First-principles data

InBiAsSb [R3m, rhombohedral], (11-20) facet, t_film = 4.1 Å / LDA (remark: doubtful: it includes the strain energy of another functional's geometry) / surface energy σ: 0.38 J/m2
CaLaAlO4 [I4mm], (100) surface, 9.3 Å film / r2SCAN / ionisation energy: 4.54 eV
Y2O3 [P-421c], (001) surface, 5.9 Å film / MACE-MPA-0 (machine-learned potential) / surface energy σ: 1.22 J/m2; vs lab value: Y2O3 (cubic, Ia-3): mean surface energy 1.66 J/m² (surface enthalpy)
Heusler AlRu2Ti, neutral Al-on-Ru antisite defect (Al_Ru), supercell of 32 atoms / r2SCAN / mean radial displacement of the defect's first coordination shell (positive outward): 0.082 Å / displacement d_max of the most displaced host atom: 0.091 Å
Ir3RhO8 [P2/m, monoclinic], neutral interstitial N (N_i), 24-atom cell, μ_i = μ_i(pure element) / PBE / ΔE_f: 3.95 eV
AgInOSe [I212121], Hg substituting for In, 25% Hg / LDA / DOS near E_F (about ±0.4 eV): 0.285 states/eV per atom
HgCd3S4 [Cm, monoclinic] / PBEsol / average volume per atom: 25.0 Å3/atom
ZrHfS4 [P2/m, monoclinic] / PW91 / computed minimum vertical band gap: 0.881 eV